DFT results

| Formula | Space group | System | Method | Remark | Result |
|---|---|---|---|---|---|
| KY2CuS4 | Cmcm | - | r²SCAN | - | shear modulus 35 GPa; Young's modulus 87 GPa |
| RbV4O10(001) | C2/m | - | PET-MAD, on structures that it relaxed and DFT didn't | on (001), next to O and V | barrier to splitting gaseous H2 by a learned potential, which relaxed the structures 1.75 eV; transition-state energy for splitting H2 by a learned potential, which relaxed the structures 1.75 eV; energy of H2's fragments side by side by a learned potential, which relaxed the structures 1.52 eV |
| Gd3In5(111) | Cmcm | - | r²SCAN | - | work function 3.5 eV |
| NaZr2N3 | I4/mmm | - | r²SCAN | - | magnetic moment 0.0 μB/atom |
| CaIn2S4(0001) | R-3m | - | r2SCAN+rVV10 | - | ionization potential 5.9 eV |
| LiAu14Zn10In3 | P63/mmc | - | r²SCAN | - | density 13.12 g/cm³; energy above competing phases 26 meV/atom; cohesive energy 2.80 eV/atom; states at Fermi level 0.27 per eV per atom |
| TlNi15AlSi7O32 | Cm | - | r2SCAN+U | - | density 5.62 g/cm³; energy above competing phases 19 meV/atom |
| K12Mg11AlTe12SCl11 | P1 | - | r2SCAN+rVV10 | - | formation energy -1.6 eV/atom |
| BaNdON | P4/nmm | - | r²SCAN | - | shear modulus 24 GPa; Young's modulus 65 GPa |
| Nd3Cu3Sb4 | I-43d | - | r2SCANh | 4f levels left out | theoretical least direct gap 0.69 eV |
| Yb3Ga2As2S2 | R-3m | - | r²SCAN | - | formation energy -1.5 eV/atom |
| Nb3TeBrCl6 | P3m1 | - | G0W0 with spin-orbit coupling | - | theoretical band gap 1.7 eV |
| Pd4B(001) | Pm | - | RPBE | - | adsorption energy of O by RPBE -0.13 eV; adsorption energy of CO by RPBE -1.22 eV; adsorption energy of O less that of CO by RPBE 1.09 eV |
| PrOs2 | Fd-3m | (100) surface | r2SCAN+rVV10 | - | surface energy 2.1 J/m2 |
| BiSnNb2S4 | P-3m1 | spin polarization neglected | r2SCAN+rVV10 | - | density 6.34 g/cm³; cohesive energy 4.93 eV/atom; states at Fermi level 0.371 per eV per atom |
| NaLiWO4 | P4122 | - | r²SCAN | - | bulk modulus 62 GPa |